DFT results

| Compound | Symmetry | Theory | Formation energy per atom [eV per atom] |
|---|---|---|---|
| LaTi2TaO8 | No. 119 | MACE-MPA-0 (machine-learned potential) | -3.11 |